Crystal  Space group  Theory  Result
tetragonal Li₂ClF  P4/nmm, no. 129  r2SCAN with spin–orbit coupling  valence-band spin-splitting energy 0.00 meV; spin-splitting parameter α of the valence band 0.00 eV Å; conduction band spin-splitting energy 0.00 meV; coefficient α of the linear-in-k spin splitting in the conduction band 0.00 eV Å
Na2PbUO6  R3  r2SCAN with spin–orbit coupling  valence-band spin-splitting energy 12 meV; spin-splitting parameter α of the valence band 0.16 eV Å; conduction band spin-splitting energy 7 meV; coefficient α of the linear-in-k spin splitting in the conduction band 0.08 eV Å
Ba2MgAl2Sb4  C2/m  r2SCAN with spin–orbit coupling  valence-band spin-splitting energy 0.00 meV; spin-splitting parameter α of the valence band 0.00 eV Å; conduction band spin-splitting energy 0.00 meV; coefficient α of the linear-in-k spin splitting in the conduction band 0.00 eV Å
orthorhombic BiF₃  Cmcm, no. 63  r2SCAN with spin–orbit coupling  valence-band spin-splitting energy 0.00 meV; spin-splitting parameter α of the valence band 0.00 eV Å; conduction band spin-splitting energy 0.00 meV; coefficient α of the linear-in-k spin splitting in the conduction band 0.00 eV Å
SrLaCuSe3  Pnma  r2SCAN with spin–orbit coupling  valence-band spin-splitting energy 0.00 meV; spin-splitting parameter α of the valence band 0.00 eV Å; conduction band spin-splitting energy 0.00 meV; coefficient α of the linear-in-k spin splitting in the conduction band 0.00 eV Å
KTlBeBr4  P21/m  r2SCAN with spin–orbit coupling  valence-band spin-splitting energy 0.00 meV; spin-splitting parameter α of the valence band 0.00 eV Å; conduction band spin-splitting energy 0.00 meV; coefficient α of the linear-in-k spin splitting in the conduction band 0.00 eV Å
Mg3Sc2UN6  C2/m  r2SCAN with spin–orbit coupling  valence-band spin-splitting energy 0.00 meV; spin-splitting parameter α of the valence band 0.00 eV Å; conduction band spin-splitting energy 0.00 meV; coefficient α of the linear-in-k spin splitting in the conduction band 0.00 eV Å
monoclinic Tl₃Fr₂Cl₅  C2/m, no. 12  r2SCAN with spin–orbit coupling  valence-band spin-splitting energy 0.00 meV; spin-splitting parameter α of the valence band 0.00 eV Å; conduction band spin-splitting energy 0.00 meV; coefficient α of the linear-in-k spin splitting in the conduction band 0.00 eV Å
monoclinic CrO₃  P2₁/c, no. 14  r2SCAN with spin–orbit coupling  valence-band spin-splitting energy 0.00 meV; spin-splitting parameter α of the valence band 0.00 eV Å; conduction band spin-splitting energy 0.00 meV; coefficient α of the linear-in-k spin splitting in the conduction band 0.00 eV Å
CaLaAgTe3  P21/m  r2SCAN with spin–orbit coupling  valence-band spin-splitting energy 0.00 meV; spin-splitting parameter α of the valence band 0.00 eV Å; conduction band spin-splitting energy 0.00 meV; coefficient α of the linear-in-k spin splitting in the conduction band 0.00 eV Å
tetragonal Sr₅Sb₂OS  P4/mmm, no. 123  r2SCAN with spin–orbit coupling  valence-band spin-splitting energy 0.00 meV; spin-splitting parameter α of the valence band 0.00 eV Å; conduction band spin-splitting energy 0.00 meV; coefficient α of the linear-in-k spin splitting in the conduction band 0.00 eV Å
tetragonal MgNaP  P4/nmm, no. 129  r2SCAN with spin–orbit coupling  valence-band spin-splitting energy 0.00 meV; spin-splitting parameter α of the valence band 0.00 eV Å; conduction band spin-splitting energy 0.00 meV; coefficient α of the linear-in-k spin splitting in the conduction band 0.00 eV Å
tetragonal GaHg₂LiS₄  I4̄2m, no. 121  r2SCAN with spin–orbit coupling  valence-band spin-splitting energy 8 meV; spin-splitting parameter α of the valence band 0.20 eV Å; conduction band spin-splitting energy 0.00 meV; coefficient α of the linear-in-k spin splitting in the conduction band 0.09 eV Å
tetragonal Ru₂K₄OBr₁₀  I4/mmm, no. 139  r2SCAN with spin–orbit coupling  valence-band spin-splitting energy 0.00 meV; spin-splitting parameter α of the valence band 0.00 eV Å; conduction band spin-splitting energy 0.00 meV; coefficient α of the linear-in-k spin splitting in the conduction band 0.00 eV Å
monoclinic PbRbSbO₄  P2₁/m, no. 11  r2SCAN with spin–orbit coupling  valence-band spin-splitting energy 0.00 meV; spin-splitting parameter α of the valence band 0.00 eV Å; conduction band spin-splitting energy 0.00 meV; coefficient α of the linear-in-k spin splitting in the conduction band 0.00 eV Å
orthorhombic GaCa₁₁Sb₉  Iba2, no. 45  r2SCAN with spin–orbit coupling  valence-band spin-splitting energy 5 meV; spin-splitting parameter α of the valence band 0.07 eV Å; conduction band spin-splitting energy 5 meV